{"compound": "OH-terminated amorphous Al₂O₃ (7.2 OH nm⁻²)", "system": "C atom (bonded to 2 H, N and C) of intact adsorbed (3-aminopropyl)triethoxysilane, adsorption density 0.45 nm⁻²", "method": "r2SCAN ΔSCF on r2SCAN+rVV10 geometries", "remark": "its lab check passed, but had no case like this; one small patch, and a learned potential made the glass; the surface is metastable, as it has a lower form", "C 1s BE (vs. E_vac of the adsorbate-free surface, one-point calibration to experiment) [eV]": 291.24}
{"compound": "(101)-oriented α-cristobalite SiO₂ with a single-silanol surface concentration of 4.9 × 10¹⁴ cm⁻²", "system": "C atom (in C5H14OSbSeSi; bonded to 3 H and Si; one of 3 alike) of the adsorbed product of the step O-Sb(OEt)2* + Se(SiMe3)2 → O-Sb(OEt)(Se(SiMe3))* + SiMe3(OEt) (earlier: Sb(OEt)3 binds at O-H and loses OEt as EtOH), adsorption density 0.61 nm⁻²", "method": "r2SCAN ΔSCF on r2SCAN+rVV10 geometries", "remark": "its lab check passed, but had no case like this; the product may have lower forms; less sure, as electrons probably drifted into a level that the hole pulls down", "C 1s BE (vs. E_vac of the adsorbate-free surface, one-point calibration to experiment) [eV]": 289.79}
{"compound": "(0001) face of wurtzite-structure ZnO after hydroxylation, carrying 5.6 OH bridges per nm²", "system": "C atom (in C5H13InNO; bonded to 2 H and 2 C) of the adsorbed product of the step O-InMe(dmp)* + H2O → O-In(OH)(dmp)* + CH4 (earlier: InMe2(dmp) binds at O-H and loses Me as CH4; dmp = 3-dimethylaminopropyl), adsorption density 0.92 nm⁻²", "method": "PBEsol ΔSCF on r2SCAN+rVV10 geometries", "remark": "its lab check passed, but had no case like this; the slab has an unscreened polarization field; the slab's own field lowers the top's lines by roughly 0.2 eV against the substrate's; the product may have lower forms", "C 1s BE (vs. E_vac of the adsorbate-free surface, one-point calibration to experiment) [eV]": 288.79}
{"compound": "bare Al(111)", "system": "C atom (bonded to 2 H, N and C; one of 4 alike) of intact adsorbed Hf(NEtMe)4, coverage 0.69 per nm²", "method": "r2SCAN ΔSCF on r2SCAN+rVV10 geometries", "remark": "its lab check passed, but had no case like this", "EB(C 1s) (EF = 0, calibrated to one experimental line) [eV]": 286.05}
{"compound": "hydroxylated monoclinic HfO2(-111), with 2.3 terminal OH, 2.3 bridging OH and 2.3 H2O per nm²", "system": "C atom (in C4H10AlO; bonded to 3 H and C; one of 2 alike) of the adsorbed product of the step O-H* + AlMe2(OiPr) → O-AlMe(OiPr)* + CH4, coverage 0.76 per nm²", "method": "r2SCAN ΔSCF on r2SCAN+rVV10 geometries", "remark": "its lab check passed, but had no case like this; the product may have lower forms", "C 1s BE (vs. E_vac of the adsorbate-free surface, one-point calibration to experiment) [eV]": 289.66}
{"compound": "clean Co(0001)", "system": "C atom (bonded to 2 C and S, and to Co of the surface) of intact adsorbed PhSH, adsorption density 1.19 nm⁻²", "method": "r2SCAN ΔSCF on r2SCAN+rVV10 geometries", "remark": "its lab check passed, but had no case like this; at best metastable, as a reacted form is lower", "EB(C 1s) (EF = 0, calibrated to one experimental line) [eV]": 284.82}
{"compound": "bare Si(111), with adatoms and rest atoms (2×2)", "system": "C atom (in C5H7O2; bonded to 3 H and C; one of 2 alike) of reacted acetylacetone (enol) (split into C5H7O2 (on Si) and H (on Si)), coverage 0.65 per nm²", "method": "HSE06 ΔSCF on r2SCAN+rVV10 geometries", "remark": "the real surface's full reconstruction is left out; other products may be lower; less sure, as electrons probably drifted into a level that the hole pulls down", "C 1s BE (vs. E_vac of the adsorbate-free surface, one-point calibration to experiment) [eV]": 290.31}
{"compound": "2×1-reconstructed Ge(100) slab with both atoms of every dimer singly H-terminated", "system": "C atom (in C2H5; bonded to 2 H and C, and to Ge of the surface) of the adsorbed product of the step Ge-H* + ZnEt2 → Ge-Et* + ZnHEt, adsorption density 0.78 nm⁻²", "method": "HSE06 ΔSCF on r2SCAN+rVV10 geometries", "remark": "the product may have lower forms", "C 1s BE (vs. E_vac of the adsorbate-free surface, one-point calibration to experiment) [eV]": 288.74}
{"compound": "hydroxylated bixbyite In₂O₃(111) surface with 3.4 bridging OH groups per nm²", "system": "C atom (in C9H17N2Zr; bonded to H, 2 C and Zr; one of 5 alike) of the adsorbed product of the step O-H* + ZrCp(NMe2)3 → O-Zr(C5H5)(NMe2)2* + HNMe2, adsorption density 0.56 nm⁻²", "method": "HSE06 ΔSCF on r2SCAN+rVV10 geometries", "remark": "its lab check passed, but had no case like this; the product may have lower forms", "C 1s BE (vs. E_vac of the adsorbate-free surface, one-point calibration to experiment) [eV]": 289.62}
{"compound": "OH-terminated β-Ga₂O₃(010) with 5.8 terminal and 5.8 bridging hydroxyls per nm²", "system": "C atom (in CHO2; bonded to H and 2 O) of reacted HCOOH (split into CHO2 (on Ga) and H (on O)), adsorption density 0.73 nm⁻²", "method": "r2SCAN ΔSCF on r2SCAN+rVV10 geometries", "remark": "its lab check passed, but had no case like this; other products may be lower; less sure, as electrons probably drifted into a level that the hole pulls down", "C 1s BE (vs. E_vac of the adsorbate-free surface, one-point calibration to experiment) [eV]": 293.78}
{"compound": "clean W(110)", "system": "C atom (bonded to O and W; one of 3 alike) of intact adsorbed W(CO)6, adsorption density 0.88 nm⁻²", "method": "RPBE ΔSCF on r2SCAN+rVV10 geometries", "remark": "its lab check passed, but had no case like this; partly dissociated, with a bond stretched by over 18%; at best metastable, as a reacted form is lower", "EB(C 1s) (EF = 0, calibrated to one experimental line) [eV]": 285.84}
{"compound": "(2×2)-O/Ru(0001) (0.25 ML, hcp hollow)", "system": "C atom (in a molecule with no bond to the surface; bonded to 3 H and Si; 1.5 Å above the adsorbate-free surface's top heavy atom) of intact adsorbed SiMe3(OMe), adsorption density 0.99 nm⁻²", "method": "RPBE ΔSCF on r2SCAN+rVV10 geometries", "remark": "its lab check passed, but had no case like this", "EB(C 1s) (EF = 0, calibrated to one experimental line) [eV]": 283.85}